Calculated properties

With r2SCAN meta-GGA, we obtain for La2RhIr in P21/m an ε″ (interband, 3 eV) of 18 and an ε″ (interband, 5 eV) of 8.8.

Calculations on GaAl$_2$Ge in R3m with r2SCAN meta-GGA yield an ε″ (interband, 3 eV) of 28 and an ε″ (interband, 5 eV) of 4.7.

With r2SCAN meta-GGA, we obtain for LiYPtGe$_2$ in I$\bar{4}$m2 an ε″ (interband, 0.5 eV) of 17, an ε″ (interband, 0.75 eV) of 34, an ε″ (interband, 1 eV) of 39, an ε″ (interband, 1.25 eV) of 22, an ε″ (interband, 1.5 eV) of 14 and an ε″ (interband, 2 eV) of 14.

With r2SCAN meta-GGA, we obtain for CuGaSn in R$\bar{3}$m an ε″ (interband, 3 eV) of 7.2 and an ε″ (interband, 5 eV) of 5.5.